DFT results

With r2SCAN+rVV10, we obtain for an O vacancy decorated with 2 H atoms in the interfacial region of amorphous HfO2 on monolayer WS2 (within non-crystalline HfO2, 1.1 Å from interface no. 1) (remark: one site in one model; the passivant doesn't stay bonded at the defect; the defect moves or rebonds away from this site; the same calculation in HSE06 missed its lab check) a (+4/+2) charge transition level above the VBM of monolayer WS2 of 1.33 eV.